At the r2SCAN ΔSCF on r2SCAN+rVV10 geometries level, a surface Al atom (bonded to F and 3 O, and to F of the adsorbate; 3.5 Å below the adsorbate-free surface's top heavy atom) beside reacted MoF6 (turned into F6MoO (with O from the slab, on Al)) on amorphous Al2O3 with a surface fluorine density of 7.2 nm⁻² (adsorbed at a surface density of 0.90 × 10¹⁴ per cm²) (remark: its lab check passed, but had no case like this; one small patch, and a learned potential made the glass; the surface is metastable, as it has a lower form; other products may be lower) shows an Al 2p3/2 core-level shift with respect to the substrate line of 0.31 eV, an Al 2p3/2 CLS in the initial-state approximation, relative to the substrate peak of 0.12 eV and a final-state term of ΔEB(Al 2p3/2) relative to the substrate peak of 0.19 eV.
At the PBEsol ΔSCF on r2SCAN+rVV10 geometries level, a surface Al atom (bonded to 6 Ru and 3 Al, and to N and C of the adsorbate; 0.3 Å below the adsorbate-free surface's top heavy atom) beside intact adsorbed pyridine on clean (110) surface of RuAl (adsorbed at a surface density of 1.00 × 10¹⁴ per cm²) (remark: its lab check passed, but had no case like this) shows an Al 2p3/2 core-level shift with respect to the substrate line of 0.49 eV.
According to r2SCAN ΔSCF on r2SCAN+rVV10 geometries, a surface Al atom (bonded to 3 N, and to Cl of the adsorbate; level with the adsorbate-free surface's top heavy atom) beside intact adsorbed AlMe2Cl on clean (10-10) surface of AlN (adsorbed at a surface density of 1.08 × 10¹⁴ per cm²) (remark: its lab check passed, but had no case like this; at best metastable, as a reacted form is lower) has an Al 2p3/2 core-level shift with respect to the substrate line of 0.63 eV, an Al 2p3/2 CLS in the initial-state approximation, relative to the substrate peak of 0.49 eV and a final-state term of ΔEB(Al 2p3/2) relative to the substrate peak of 0.14 eV.
According to RPBE ΔSCF on r2SCAN+rVV10 geometries, a surface Al atom (bonded to 6 Ni and 4 Al, and to B of the adsorbate; 0.1 Å above the adsorbate-free surface's top heavy atom) beside intact adsorbed BH3 on clean (110) surface of NiAl (adsorbed at a surface density of 1.08 × 10¹⁴ per cm²) (remark: its lab check passed, but had no case like this) has an Al 2p3/2 core-level shift with respect to the substrate line of 0.19 eV.
According to PBEsol ΔSCF on r2SCAN+rVV10 geometries, an Al atom (in C2H5Al; bonded to C, and to 2 O of the surface) of the adsorbed product of the step O-H* + O-AlEt2* → (O)2AlEt* + C2H6 (earlier: AlEt3 monomer binds at O-H and loses Et as C2H6) on amorphous SiO2 surface at a coverage of 4.1 OH per nm² (adsorbed at a surface density of 0.69 × 10¹⁴ per cm²) (remark: not checked against measurements; one small patch, and a learned potential made the glass; the surface is metastable, as it has a lower form; the product may have lower forms) has an Al 2p3/2 CLS (reference: Al coordinated to 3 C in a free Et3Al molecule) of 1.57 eV.